Simulation summary

NiRhF5 (space group Cmcm) by PBE+U => volume 13.4 Å³ per atom
Mo₃ReS₇Te (space group Cm), +2.25% biaxial strain in the (100) plane, other dimensions held by revTPSS => density of states within about 0.4 eV of the Fermi level 0.253 states/eV per atom
cubic perovskite magnesium metastannate by LDA => shear modulus (Hill average) 75.07 GPa, Young's modulus (Hill average) 197.6 GPa, elastic constant C11 340.1 GPa, elastic constant C12 98.16 GPa, elastic constant C44 54.00 GPa
GeSi2N4 (space group Pm), +1.5% uniaxial strain along [010] by PBEsol => lattice constant a 7.715 Å, lattice constant b 3.011 Å, lattice constant c 7.747 Å, density 3.926 g/cm³, mean distance to the nearest neighbour 1.752 Å, shortest distance from Si to its first shell of neighbours 1.724 Å